DFT results

Calculations on the (103) surface of MgGa2SiAs4 (space group I-42m) with r²SCAN+rVV10 yield a surface energy γ of 0.93 J/m^2.

With r²SCAN+rVV10, we obtain for the (31-2) surface of Rb2SnTe4 (space group C2/m) a surface energy γ of 0.21 J/m^2.

With r²SCAN+rVV10, we obtain for the (010) surface of FeSeS (space group Pmn21) (ISPIN = 1) a surface energy γ of 1.39 J/m^2.

Calculations on the (123) surface of LiY2Mg2AlB12 (space group Pmc21) with r2SCAN yield a surface energy γ of 1.96 J/m^2.

With r²SCAN+rVV10, we obtain for the (100) surface of Ba4PtBi2 (space group I-42d) (remark: perhaps lowered by a distortion) a surface energy γ of 0.54 J/m^2.

With r2SCAN, we obtain for the (101) surface of ZnBe31O32 (space group I-4m2) (remark: may be polar) a surface energy γ of 2.61 J/m^2.

Calculations on the (110) surface of HfGeO4 (space group Cmmm) with r2SCAN yield a surface energy γ of 1.13 J/m^2.

With r²SCAN+rVV10, we obtain for the (001) surface of stannite Cu2HgSiTe4 (space group I-42m) (remark: may be polar) a surface energy γ of 0.92 J/m^2.

Calculations on the (01-15) surface of Li2InAl (space group R-3m) with r2SCAN yield a surface energy γ of 0.64 J/m^2.

Calculations on the (0001) surface of In3O2 (space group P-3m1) with PBEsol yield a surface energy γ of 0.22 J/m^2.

With r2SCAN, we obtain for the (010) surface of NaMgH3 (space group Pnma) a surface energy γ of 0.51 J/m^2.

With r²SCAN+rVV10, we obtain for the (011) surface of Si2O3Se (space group Ima2) a surface energy γ of 1.08 J/m^2.